Simulation summary

DFT-r2SCAN gives Co₂Os₂O₇ in Fd3̄m, no. 227 a theoretical gap between occupied and unoccupied bands at the sampled k-points (may overestimate the band gap, reported as 0 below 0.1 eV) of 0.00 eV.
DFT-r2SCAN predicts that Zn₂BiVO₆ in P1̄, no. 2 has a theoretical gap between occupied and unoccupied bands at the sampled k-points (may overestimate the band gap, reported as 0 below 0.1 eV) of 2.85 eV.
DFT-r2SCAN gives K₂CrMnF₈ in P2₁/c, no. 14 a theoretical gap between occupied and unoccupied bands at the sampled k-points (may overestimate the band gap, reported as 0 below 0.1 eV) of 0.98 eV.
DFT-r2SCAN predicts that SrAs₂V₂O₈ in R3̄, no. 148 has a theoretical gap between occupied and unoccupied bands at the sampled k-points (may overestimate the band gap, reported as 0 below 0.1 eV) of 0.75 eV.
DFT-r2SCAN predicts that NaAgCr3O7 in Fmmm has a theoretical gap between occupied and unoccupied bands at the sampled k-points (may overestimate the band gap, reported as 0 below 0.1 eV) of 0.00 eV.
DFT-PBE predicts that Lu₄MnGa₁₂ in Im3̄m, no. 229 has a theoretical gap between occupied and unoccupied bands at the sampled k-points (may overestimate the band gap, reported as 0 below 0.1 eV) of 0.00 eV.
PBE+U gives GdMoO₄Cl in C2/m, no. 12 a theoretical gap between occupied and unoccupied bands at the sampled k-points (may overestimate the band gap, reported as 0 below 0.1 eV) of 2.98 eV.
DFT-PBE gives HfMnSi in Pnma, no. 62 a theoretical gap between occupied and unoccupied bands at the sampled k-points (may overestimate the band gap, reported as 0 below 0.1 eV) of 0.00 eV.
PBE+U predicts that Gd5Ru3Ga2 in I213 has a theoretical gap between occupied and unoccupied bands at the sampled k-points (may overestimate the band gap, reported as 0 below 0.1 eV) of 0.00 eV.
DFT-PBE predicts that TiFe₂Sn₃Bi in Pnma, no. 62 has a theoretical gap between occupied and unoccupied bands at the sampled k-points (may overestimate the band gap, reported as 0 below 0.1 eV) of 0.00 eV.
DFT-r2SCAN predicts that Rb₂K₄Cr₂O₇ in P2₁/c, no. 14 has a theoretical gap between occupied and unoccupied bands at the sampled k-points (may overestimate the band gap, reported as 0 below 0.1 eV) of 1.65 eV.
PBE+U predicts that BaMn₂Ge₂O₈ in P1̄, no. 2 has a theoretical gap between occupied and unoccupied bands at the sampled k-points (may overestimate the band gap, reported as 0 below 0.1 eV) of 1.45 eV.
PBE+U gives Li2PdFeF7 in Imma a theoretical gap between occupied and unoccupied bands at the sampled k-points (may overestimate the band gap, reported as 0 below 0.1 eV) of 0.65 eV.
PBE+U gives Eu₅Ag₁₉B₆ in P6/mmm, no. 191 a theoretical gap between occupied and unoccupied bands at the sampled k-points (may overestimate the band gap, reported as 0 below 0.1 eV) of 0.00 eV.
DFT-PBE gives Y2Ni3P5 in Ibam a theoretical gap between occupied and unoccupied bands at the sampled k-points (may overestimate the band gap, reported as 0 below 0.1 eV) of 0.00 eV.
PBE+U predicts that Ba₅MoMn₄O₁₅ in Cmmm, no. 65 has a theoretical gap between occupied and unoccupied bands at the sampled k-points (may overestimate the band gap, reported as 0 below 0.1 eV) of 0.00 eV.
PBE+U predicts that Cu₂MnNiF₇ in Imma, no. 74 has a theoretical gap between occupied and unoccupied bands at the sampled k-points (may overestimate the band gap, reported as 0 below 0.1 eV) of 0.00 eV.
PBE+U gives BeCo₂O₄ in Fd3̄m, no. 227 a theoretical gap between occupied and unoccupied bands at the sampled k-points (may overestimate the band gap, reported as 0 below 0.1 eV) of 2.28 eV.
PBE+U predicts that Eu₂Co₃Ga₁₀ in P4/mbm, no. 127 has a theoretical gap between occupied and unoccupied bands at the sampled k-points (may overestimate the band gap, reported as 0 below 0.1 eV) of 0.00 eV.
DFT-PBE gives V₉Co₄NiSi₈ in Immm, no. 71 a theoretical gap between occupied and unoccupied bands at the sampled k-points (may overestimate the band gap, reported as 0 below 0.1 eV) of 0.00 eV.
DFT-PBE predicts that Ca3Mn7BC in P-3m1 has a theoretical gap between occupied and unoccupied bands at the sampled k-points (may overestimate the band gap, reported as 0 below 0.1 eV) of 0.00 eV.